Computed values

| Formula | Case | Functional | Remark | Mean length of its Si-N bonds to the surface (before the kick) [Å] | Si-F bond length within the group (before the kick) [Å] | Group Bader charge q_Bader before recoil [e] | q_Bader of the kicked Si (before the kick) [e] | Mean partial charge from Bader analysis on the nitrogen attached to it before momentum transfer [e] |
|---|---|---|---|---|---|---|---|---|
| rearranged amorphous Si3N4 with F and NH | recoil ejection of SiF from the surface, kick along the outward normal to the group SiF as a whole, which has 3 Si-N bonds to the surface and whose Si lies 1.49 Å below the highest atom, 1.16 nm² cell at 0 K | DFT-r2SCAN | a learned potential made the glass | 1.75 | 1.59 | 2.27 | 3.11 | -2.29 |